Computed values

GGA-PBEsol run on orthorhombic La2NCl3 [Ibam], Cl_{i} (q = 0) center, 24-atom cell finished: total magnetization of the cell = 0.999 Bohr magnetons, maximum spin magnetic moment on a single atom = 0.153 Bohr magnetons
GGA-PBEsol run on monoclinic Pt3Pd2(001) [C2/m], 8.7 Å film finished: workfunction = 5.02 eV
HSE06+D3(BJ) run on Ga3AlP2As2 [R3m] finished: computed direct band gap = 2.048 eV
PBE+D3(BJ) run on Mo2S3Te [P21/m] finished: average volume per atom = 19.1 Å^3/atom
GGA-PBE run on LaSi2TaO8 [I-4m2] finished: bulk modulus = 178 GPa
r²SCAN run on rhombohedral Ti3HfCN3 [R3m], vanadium-on-titanium substitution (site 1 of 3), under +4.5% of biaxial strain in the (0001) plane, 1 in 12 (remark: doubtful: it includes the strain energy of another functional's geometry) finished: energy of substitution = 1.27 eV
HSE run on WSSe, Bi substituting for S in a sheet, 1 in 12 (remark: doubtful: the k-mesh, or the interpolation on it, may be too coarse) finished: computed largest eigenvalue gap in the neighborhood of the Fermi level = 1.434 eV
PET-OMAD-S (machine-learned potential) run on geikielite (magnesium titanate), (11-20) surface plane, 7.6 Å film finished: surface formation energy = 1.41 J/m^2
r²SCAN run on MnPdGe [P-62m] finished: electronic density of states near the Fermi level (within about 0.4 eV) = 0.349 states/eV per atom, spin polarization near EF = -7.83 %, maximum spin magnetic moment on a single atom = 3.844 Bohr magnetons
GFN1-xTB (tight binding) run on niobium disulfide, free-standing 2D crystal finished: electronic density of states near the Fermi level (within about 0.4 eV) = 0.910 states/eV per atom
GGA-PBE run on orthorhombic Al3GaP3As [Amm2] finished: average volume per atom = 21.7 Å^3/atom
LDA run on 3C-SiC [F-43m], (110) surface, 6.2 Å film, hydrogen-capped finished: ionization energy = 5.29 eV
GGA-PBE run on scheelite-type LuVO4 [I41/a], neutral O vacancy, 24-atom cell finished: total magnetization of the cell = 1.999 Bohr magnetons, maximum spin magnetic moment on a single atom = 1.337 Bohr magnetons
SevenNet-l3i5 (machine-learned potential) run on RuCuAl4 [R-3m], (11-20) surface, 8.2 Å film finished: surface formation energy = 1.26 J/m^2
rVV10 run on hexagonal RuIr(11-20) [P-6m2], 5.5 Å film finished: workfunction = 4.97 eV
HSE run on rhombohedral Zn2AsBr(11-20) [R3m], 8.1 Å film finished: computed energy gap = 2.11 eV